{"formula": "the (201) surface of antipolar orthorhombic (Pbca) HfO2", "case": "long axis a, bare, lowest termination found", "xc": "r2SCAN+rVV10", "remark": "not checked against measurements", "surface energy [J/m²]": 1.99}